Calculated properties

Q: What does Stillinger-Weber (force field) give for Hg6SSe5 [P3m1]?
A: The bulk modulus is 54 GPa.